Calculated properties

## gaseous Se(NH2)(NHtBu)⁺, doublet, cation of: amido(tert-butylamido)selenium
ωB97X-D3(BJ) results
remark: the ion is at best metastable
Se Hirshfeld charge: 0.47 e
Hirshfeld charge on the NH2 ligand: 0.11 e
Hirshfeld population charge on the tert-butylamido ligand: 0.42 e
Hirshfeld atomic spin population of selenium: 0.45
Hirshfeld spin density on the amido ligand: 0.03
Hirshfeld spin population on the tert-butylamido ligand: 0.52

## gaseous Se(NH2)(NEt2)⁺, doublet, cation of: amido(diethylamido)selenium
ωB97X-D3(BJ) results
remark: the ion is at best metastable
Se Hirshfeld charge: 0.42 e
Hirshfeld charge on the NH2 ligand: 0.11 e
net Hirshfeld charge on the diethylamide ligand: 0.46 e
Hirshfeld atomic spin population of selenium: 0.36
Hirshfeld spin density on the amido ligand: 0.03
spin population on the NEt₂ group from Hirshfeld partitioning: 0.62

## gaseous SeMe(NEt2)⁺, doublet, cation of: (diethylamido)(methyl)selenium
ωB97X-D3(BJ) results
remark: the ion is at best metastable
Se Hirshfeld charge: 0.39 e
total Hirshfeld charge of the methyl group: 0.16 e
net Hirshfeld charge on the diethylamide ligand: 0.45 e
Hirshfeld atomic spin population of selenium: 0.42
Hirshfeld-partitioned spin population of the methyl fragment: 0.03
spin population on the NEt₂ group from Hirshfeld partitioning: 0.55